Simulation summary

* Co$_{3}$Ag$_{3}$Sn$_{2}$ in Pmm2, +2% biaxial strain in the (100) plane, other dimensions held: DFT-PBE DOS within ~0.2 eV of E$_{F}$ 0.999 states/eV per atom, spin polarization around the Fermi energy -67.41 %, strain energy per atom 6.701 meV/atom, mean in-plane normal stress in the tension-positive convention 3.264 GPa
* TaNb$_{2}$B$_{2}$ in P4/mbm, +4.5% biaxial strain in the (001) plane, other dimensions held: DFT (LDA) DOS within ~0.2 eV of E$_{F}$ 0.338 states/eV per atom